DFT results

HISS gives Sr4Zn4BiAs3F4 (#107) (remark: doubtful: it includes the strain energy of another functional's geometry) an energy of mixing from SrZnBiF and SrZnAsF in the P4/nmm structure of 13.50 meV/atom.